Formula & Space group & Functional & Result \\
\hline
rhombohedral AlGa$_4$N$_5$ & No. 160 & PET-OMAD-S (machine-learned potential) & C$_{44}$ 88.68 GPa; ν (Hill average) 0.264; H$_V$ (empirical estimate) 15.46 GPa; polycrystalline P-wave velocity 7.574 km/s; speed of sound (shear waves, polycrystal) 4.286 km/s; θ$_D$^el 634.2 K \\
cubic Mo$_3$V & No. 225 & DFT-r2SCAN & C$_{44}$ 85.02 GPa; ν (Hill average) 0.316; polycrystalline P-wave velocity 6.549 km/s; speed of sound (shear waves, polycrystal) 3.395 km/s; θ$_D$^el 458.2 K \\
trigonal Al$_4$Ga$_2$N$_3$P$_3$ & No. 156 & PET-MAD-S 1.6 (machine-learned potential) & C$_{44}$ 60.36 GPa; ν (Hill average) 0.269; H$_V$ (empirical estimate) 10.18 GPa; polycrystalline P-wave velocity 7.776 km/s; speed of sound (shear waves, polycrystal) 4.369 km/s; θ$_D$^el 587.1 K \\
LaZrAs2 & R-3m & MACE-MPA-0 (machine-learned potential) & C$_{44}$ 82.40 GPa; ν (Hill average) 0.242; polycrystalline P-wave velocity 5.087 km/s; speed of sound (shear waves, polycrystal) 2.967 km/s; θ$_D$^el 338.5 K \\